First-principles data

formula & space group & system & functional & remark & result \\
\hline
HfZrO4 & Pc & W on Hf's site next to interstitial H, polar orthorhombic phase, Hf and Zr in alternate (001) planes, charge +1, C1 symmetry, local vibrational mode: the 2nd highest of 3, a bend or wag of H across its bond to O & r2SCAN meta-GGA & - & fraction of the mode's kinetic energy localized on the defect's H atom 0.94; fractional contribution to the kinetic energy of the mode from one oxygen atom located 0.97 Å from the defect hydrogen 0.03 \\
Cu in bcc Mo at the Σ = 3 symmetric tilt boundary, GB plane (111), rotation axis [1-10] & - & substituting for Mo 1.9 Å from the boundary plane, one solute atom per 0.69 nm² & r2SCAN meta-GGA & this method missed its lab check & E_seg vs. substitutional solute in bulk Mo (E_seg < 0: segregation favored) -0.23 eV \\
the reaction Ru(Me-amd)(CO)2* → Ru(Me-amd)(CO)* + CO* on Al/Ru-terminated RuAl(110) & - & Me-amd: N,N'-dimethylacetamidinate & RPBE//rev-vdW-DF2 & this method puts whole depositions too far uphill & reaction energy at infinite separation of the adsorbed species -0.18 eV \\
beta-Si3N4 & P63/m & Ge on Si's site next to Mg on Si's site, charge -1, spin 1/2, about Cs symmetry, nucleus: Ge with 4 N at 1.81 to 1.82 Å, part of the defect, 1.82 Å from the atom with the most spin & HSE06 hybrid DFT & the isotropic part lacks core polarization & ⁷³Ge A-tensor principal component with the smallest absolute value 14.6 MHz; principal HFCC A(⁷³Ge), intermediate in magnitude 15.1 MHz; ⁷³Ge principal hyperfine coupling constant (largest in magnitude) 16.4 MHz \\
baddeleyite-type hafnium dioxide & - & nearest-neighbor N(O)–Nb(Hf) pair, charge +1, spin 1/2, on the O site with 3 Hf at a mean 2.08 Å, about C1 symmetry, nucleus: Nb with 6 O at 1.92 to 2.20 Å and 1 N at 2.01 Å, part of the defect, 2.01 Å from the atom with the most spin & PBEsol on HSE06 geometries & not checked against measurements; this charge is never the stable one; the sign means little, as η is near 1 & ⁹³Nb quadrupolar coupling constant (CQ) 54.3 MHz \\
ZrO2/SiO2 (IL)/Si(001) & - & Si atom (bonded to 2 O at 1.63 to 1.64 Å and 2 Si at 2.32 to 2.36 Å; 5.8 Å from the defect's centre; 0.5 Å into the Si from the Si/SiO2 interface at the channel's upper face) at interstitial H (charge -1; 2.8 Å into the amorphous SiO2 from the Si/SiO2 interface at the channel's upper face) in a stack & r2SCAN ΔSCF on HSE06 geometries & atoms' shifts narrowly missed their lab check; one small model of the interface; atoms move off their sites; the frozen core made Si's shifts 12% too large in test molecules & ΔEB(Si 2p) referenced to the mean EB inside the Si without the defect 1.65 eV \\
clean wz-ZnO(10-10) surface & - & ordered monolayer of the carboxylic acid C7H6O2 (R-COOH → RCOO* + H*, R = phenyl, H* on a surface anion), 2.98 molecules per nm², 1 per cell & optB88-vdW on rev-vdW-DF2 geometries & this kind of calculation missed its lab check; such changes were mostly too negative & work function shift ΔΦ on coating (vacuum-level step, excluding band bending) -0.90 eV \\
the intermediate in the aqueous cleavage of the Si-O bond of Si(OH)3-OSi(CH3)3 (a cluster model of a silylated oxide or low-k film) by F⁻ & - & 3 further explicit waters, etchant at 1 mol/L, associative path; at this point: adduct & B3LYP-D4/C-PCM & - & Si-O bond distance (bond to the leaving group) 1.744 Å; new Si–F bond length 1.734 Å; ∠(new bond, bond to LG) 177 ° \\
gas-phase reaction Zr(OtBu)4 + NH3 → Zr(NH2)(OtBu)3 + tBuOH & - & - & PBE0-D3(BJ) & not checked against measurements & ΔS(298 K, 1 bar) for the reaction 18 J/(mol K) \\
CH3 adsorbed on Si-terminated C54-TiSi2(111) precovered with 4.4 CH3CH(CH3)O per nm² & - & 1.36 nm² cell & optB88-vdW//rev-vdW-DF2 & the same calculation in rev-vdW-DF2 missed its lab check on clean surfaces; the surface itself rearranges; the layer rearranges into a higher form than its reference, and a lower one may exist; an adsorbed state may be short-lived; the layer has a lower arrangement that the search missed; the search may have missed a lower arrangement of the layer & adsorption energy, with more negative values meaning stronger binding -1.81 eV; shift in adsorption energy vs. the clean surface (positive if weaker) 0.30 eV \\
amorphous indium-gallium oxide (2:1 In:Ga) & - & Ga atom (neighbours O at 1.89, 1.95, 1.97 and 1.98 Å; H at 1.65 Å; nearest metal Ga at 3.10 Å; 1.65 Å from the defect) at an O vacancy holding one H (charge +1; as H on metal; the missing O was bonded to 1 In and 2 Ga; nearest metals In at 1.6 Å, Ga at 1.9 Å, Ga at 3.2 Å, In at 3.2 Å and Ga at 3.3 Å) & LAK ΔSCF on r2SCAN geometries & not checked against measurements; a learned potential made the glass; includes a lasting rearrangement of the glass; without the cell's charged background, about 0.2 eV higher per unit of positive charge & Ga 2p XPS binding energy shift vs. the mean over Ga atoms in the defect-free film -0.31 eV \\
initially bare α-MoO3(010), after adsorbing 10.8 HF per nm² & - & 1.29 nm² cell & rev-vdW-DF2//r2SCAN+rVV10 & a rebuilt layer, which a real surface needn't reach; the slab may be too thin & modification-induced vacuum level shift, measured against the potential deep inside the slab -0.66 eV \\
bare (-111) surface of monoclinic ZrO2 & - & Cl atom (bonded to 2 Zr of the surface) of reacted WCl6 (split into Cl5W (on O and Zr) and Cl (on Zr)), coverage 0.75 per nm² & HSE06 ΔSCF on r2SCAN+rVV10 geometries & not checked against measurements; other products may be lower & Cl 2p3/2 XPS chemical shift referenced to the Cl atom bonded to W in the free WCl6 molecule -2.65 eV \\
Mo(110)/amorphous SiO2/Mo(110) with an excess of 1.8 O atoms nm⁻² & - & O atom (bonded to 2 Mo at 1.97 to 2.08 Å and 1 La at 2.21 Å; bonded to the added La; 1.3 Å outside the electrode's outer plane) at La on Mo's site (1.6 Å into the amorphous SiO2 from the electrode's outer plane) in a stack & r2SCAN ΔSCF & atoms' shifts narrowly missed their lab check; one small model of the interface; the stack has a lower, rebuilt form; includes a wider rearrangement of the stack; atoms move off their sites & defect-induced shift in the O 1s binding energy of the same atom -0.13 eV \\
wurtzite GaN containing 16.7 at.% indium relative to total cations & - & (0001) film at +1% biaxial strain, one quasi-random Ga40In8N48 cell, uniform polarization reversal through the layered hexagonal structure & r2SCAN+rVV10 & not checked against measurements & transition-state energy for polarization switching, relative to the initial polar state 503.8 meV per formula unit; reaction energy of polarization switching, E_final − E_initial, without dopant rearrangement 0.1 meV per formula unit; Ps = ΔP/2 along the c axis 124.9 μC/cm2 \\
reaction Rh(C2H4)2(acac)* → Rh(C2H4)2* + acac* on Rh(111) precovered with 1.3 acac per nm² & - & 1.57 nm² cell, acac: acetylacetonate & optB88-vdW//rev-vdW-DF2 & the same calculation in rev-vdW-DF2 missed its lab check on clean surfaces' barriers; any barrier to entering the layer is left out & transition-state energy relative to the gas-phase reactant -1.86 eV \\
a-InGaZnO (In:Ga:Zn = 1:1:2) & - & Zn atom (bonded to 4 O; 3.55 Å from the defect) at an O vacancy with one H 4.3 Å away (charge -1; as H on metal; the missing O was bonded to 2 In and 2 Zn; the metals nearest to the vacant site are In at 1.7 Å, Zn at 1.9 Å, Zn at 2.0 Å, Zn at 2.6 Å and Zn at 3.3 Å) & r2SCAN meta-GGA & such values missed their lab check; a learned potential made the glass; it may ionize in a larger cell; metals trap two of the electrons, and in HSE06 such forms are almost never as stable as charge +1; includes a lasting rearrangement of the glass & ⁶⁷Zn C_Q 12.5 MHz; ηQ 0.46 \\
4H-carborundum & - & point defect Mg(Si), 4H polytype, charge -1, nearly C3v symmetry, local vibrational mode: the 3rd highest of 4, mostly of atoms other than the defect's Mg, in a phonon gap & HSE06 at r2SCAN's lattice & its lab check passed, but had no case like this & vibrational wavenumber in the harmonic approximation using a cell with 96 sites and a single k point 709 cm^-1 \\
gas-phase dissociative electron attachment e⁻ + MgCpPh → MgCp⁻ + Ph & - & - & B2GP-PLYP-D3(BJ)//ωB97X-D3(BJ) & not checked against measurements & thermochemical threshold at 0 K 2.27 eV \\
reaction Ru(CH2CHCHCH2)(PhEt)* → Ru(PhEt)* + CH2CHCHCH2* on Ru(0001) precovered with 0.6 PhEt per nm² & - & 1.59 nm² cell, PhEt: ethylbenzene & harmonic transition-state theory on optB88-vdW//rev-vdW-DF2 & the same calculation in rev-vdW-DF2 missed its lab check on clean surfaces' barriers; a bond is so stretched that an adsorbate may be little more than its pieces; the barrier may be far too high, as the path may not begin at the reactant's lowest pose; DFT didn't follow the whole path; may be too fast, as any rise to the separated fragments isn't counted & base-10 logarithm of the forward reaction rate constant in s⁻¹ at 200 °C 4.9; base-10 logarithm of the forward reaction rate constant in s⁻¹ at 300 °C 6.4; base-10 logarithm of the forward reaction rate constant in s⁻¹ at 400 °C 7.4 \\
H3PO4-promoted hydrolytic Ge-H bond rupture in the Ge(SiH3)3-H cluster of SiGe in water & - & 3 further explicit waters, etchant at 1 mol/L, direct path with no adduct & B3LYP-D4/C-PCM & this method missed its lab check; ωB97M-V's barriers for Ge and SiGe are far above those from measured etch rates & Gibbs energy change at 25 °C on going from the structure at the foot of the ωB97M-V barrier to the one at its top 144.2 kJ/mol \\
Ta5N6 & P63/mcm & interstitial Ca & r2SCAN meta-GGA & not checked against measurements; the ideal crystal is unstable in this method & dissolution energy of Ca, referenced to bulk Ca 0.06 eV \\
gaseous FeCp(SiH3)(CO)2 & - & name: dicarbonyl(cyclopentadienyl)(silyl)iron & binary-encounter-Bethe (BEB) theory on G0W0 levels//ωB97X-D3(BJ) & not checked against measurements & total EI cross section (10 eV) 0.410 Å²; total EI cross section (12 eV) 1.38 Å²; total EI cross section (15 eV) 3.50 Å²; total EI cross section (20 eV) 8.42 Å²; total EI cross section (30 eV) 16.3 Å²; total EI cross section (50 eV) 23.2 Å² \\
isolated Sn atom adsorbed at the B-type ledge of Zn(0001) (triangular microfacet geometry) & - & - & r2SCAN+rVV10 & - & distance to the nearest Zn atom at the step's foot 2.74 Å; atoms-in-molecules (Bader) charge at the step foot 0.11 e; absolute Hirshfeld spin moment at the foot of the step 0.00 Bohr magnetons \\